Computed values

r2SCAN+rVV10 predicts that the band of the Zr-O stretch of O bonded to Hf and Zr (mixed with the Hf-O stretch of O bonded to Hf and Zr; one mode per cell) at the reacting site after the step Hf-O-H* + ZrCl4 → Hf-O-ZrCl3* + HCl (earlier: HfCl4 binds at O-H and loses Cl as HCl, then H2O replaces the grafted group's Cl with OH, releasing HCl (three times)) on α-cristobalite SiO₂(101) with a single-silanol density of 4.9 nm⁻² (simulation cell of 1.6 nm²) (remark: not checked against measurements; the product may have lower forms; less sure, as it couples to atoms that were held) has a surface-normal component of the infrared intensity per cell of 21 km/mol.